{"formula": "a free-standing (010) film of 6 cation layers cut from antipolar orthorhombic (Pbca) HfO2", "case": "indexed on a 10.0 × 5.2 × 5.0 Å cell, at +1.5% biaxial strain, bare", "xc": "one-shot HSE06 on r2SCAN+rVV10 orbitals and geometries", "remark": "not checked against measurements; it may have no barrier to the lower form; only metastable", "surface energy (mean of both faces, relative to the equally strained crystal) [J/m²]": 1.55, "energy relative to the bulk monoclinic (P21/c) phase without strain [meV per cation]": 492.4}
{"formula": "freestanding Hf0.5Zr0.5O2 membrane with (001) faces and 6 cation layers, derived from the monoclinic P21/c polymorph", "case": "4 H2O adsorbed on each side of the slab per 27 Å² cell, alternating Hf and Zr cation planes", "xc": "one-shot HSE06 on r2SCAN+rVV10 orbitals and geometries", "remark": "the same calculation in r2SCAN+rVV10 missed its lab check", "surface energy (mean of both faces, relative to the crystal and free H2O at 0 K) [J/m²]": -0.67}
{"formula": "a free-standing (211) film of 5 cation layers cut from antipolar orthorhombic (Pbca) ZrO2", "case": "indexed on a 10.1 × 5.3 × 5.1 Å cell, at +1.5% biaxial strain, bare", "xc": "r2SCAN+rVV10", "remark": "not checked against measurements; it may have no barrier to the lower form; only metastable", "surface energy (mean of both faces, relative to the equally strained crystal) [J/m²]": 1.54, "energy relative to the bulk monoclinic (P21/c) phase without strain [meV per cation]": 490.4, "energy above the lowest structure found for this film [meV per cation]": 14, "magnitude of the difference between its faces' vacuum levels [eV]": 0.00}